Computed values

RPBE//r2SCAN+rVV10 gives the reaction Si-H* + SiMe3(OMe) → Si-SiMe3* + MeOH (ligand exchange on a hydrogen-ended surface) on H-passivated Si(100)-(2×1), each dimer atom bonded to one H (in-plane supercell area 1.18 nm²) (remark: not checked against measurements) an E_ads before reaction (negative = bound) of 0.30 eV, an overall reaction energy, from separated reactants to separated products of 0.95 eV, a reaction energy from separated reactants to adsorbed products, before desorption of 1.22 eV and an energy cost of desorbing the gaseous product from the surface of -0.27 eV.